an O vacancy near the interface of Al2O3 on As-terminated In0.5Ga0.5As(001), 1.8 Å into the amorphous Al2O3 from interface 1, the upper As-terminated (001) face of In0.5Ga0.5As against Al2O3 by HSE06 hybrid DFT (remark: one site in one model; one charge is only metastable; the carrier is trapped on other atoms nearby; this method missed its lab check) → thermodynamic charge transition level ε(+1/0) referenced to the In$_{0.5}$Ga$_{0.5}$As valence band maximum -0.30 eV